According to r2SCAN with the gap of HSE06, with independent particles, zincblende MgTe has an extinction coefficient k of the film at 532 nm of 0.00 and a refractive index n of the film at 532 nm of 2.44.